{"formula": "MnO₂", "sg": "R3̄m, No. 166", "xc": "r2SCAN+U+rVV10", "m_e* [m_0]": 0.95}